Computed values

Within rev-vdW-DF2, a bilayer of α-In2Se3-type Al2Te3 (fourfold side down) on α-In2Se3-type Al2Te3 (fourfold side up) in AcBbA CbBaC stacking (sites lettered from the bottom, anions in capitals) (remark: not checked against measurements; sensitive to the choice of valence shells) is found to have an energy relative to AcBbA BaAcB stacking of -6.26 meV per unit cell and an interlayer spacing between the facing atomic planes of 3.445 Å.